First-principles data

r2SCAN predicts that the In_Ga defect in tetragonal Ga1 Sc2 Zn1 in P4/mmm (1 in 8) has an electronic density of states near the Fermi level (within about 0.4 eV) of 0.588 states/eV per atom.
LDA gives cubic Cd1 La3 O4 in Pm3̄m an electronic density of states near the Fermi level (within about 0.4 eV) of 0.357 states/eV per atom.
r2SCAN gives the In_Zn defect (4-fold site) in orthorhombic Ag1 Ba2 Sb4 Zn3 in C222 (1 in 9) (remark: doubtful: the cells may differ in a second way, such as a distortion that only some of them made, so their differences needn't come from the stated change) an electronic density of states near the Fermi level (within about 0.4 eV) of 0.199 states/eV per atom.
LDA gives rhombohedral molybdenum diboride an electronic density of states near the Fermi level (within about 0.4 eV) of 0.298 states/eV per atom.
r2SCAN gives the Ga_Ti defect in tetragonal Ag1 Ti2 in I4/mmm (1 in 18) an electronic density of states near the Fermi level (within about 0.4 eV) of 0.696 states/eV per atom.
r2SCAN predicts that a neutral Nb-on-Co antisite (site 2 of 2) in TiTaNb2Co8 in P-4m2 (24-atom cell) (remark: doubtful) has an electronic density of states near the Fermi level (within about 0.4 eV) of 1.098 states/eV per atom, a spin polarization P close to the Fermi level of -4.45 %, a M_tot per cell of 20.89 Bohr magnetons and a largest on-site spin moment of 1.597 Bohr magnetons.
r2SCAN predicts that the Al_Sn defect (site 1 of 3) in monoclinic La1 Pt1 Sn2 in P2₁/m (1 in 16) has an electronic density of states near the Fermi level (within about 0.4 eV) of 0.361 states/eV per atom.
HSE06 predicts that the C_N defect (site 4 of 4) in monoclinic ordered Hf₀.₁₂₅Zr₀.₈₇₅N in C2/m (1 in 24) has an electronic density of states near the Fermi level (within about 0.4 eV) of 0.275 states/eV per atom.
LDA gives Sc3S4 in Cmmm an electronic density of states near the Fermi level (within about 0.4 eV) of 0.256 states/eV per atom.
r2SCAN+SOC gives the Zn_In defect (site 1 of 3) in cubic Au4 Bi1 In7 in P4̄3m (1 in 14) an electronic density of states near the Fermi level (within about 0.4 eV) of 0.328 states/eV per atom.
PBEsol predicts that tetragonal Al5 Ni3 Ru3 Ta1 in P4mm has an electronic density of states near the Fermi level (within about 0.4 eV) of 0.532 states/eV per atom.
r2SCAN+rVV10 predicts that the Ta_Nb defect (site 1 of 5) in monoclinic Nb10 Ti1 in C2/m (1 in 30) has an electronic density of states near the Fermi level (within about 0.4 eV) of 1.395 states/eV per atom.